Crystal & Symmetry & Theory & Lattice constant a [Å] & Lattice constant c [Å] & Density [g/cm³] & Mean distance to the nearest neighbour [Å] & Mean spacing of the layers [Å] \\
\hline
ScGe2SbSe5 & P3m1, No. 156 & rev-vdW-DF2 & 3.961 & 15.98 & 5.406 & 2.745 & 15.98 \\